{"compound": "trigonal PbAu2ZnGa", "space_group": "P3m1", "method": "HSE03", "theoretical bandgap energy [eV]": 0.0}
{"compound": "tetragonal LaCuZnGa2", "space_group": "I-4m2", "method": "LAK", "remark": "doubtful: it includes the strain energy of another functional's geometry", "ΔHf [eV/atom]": -0.5}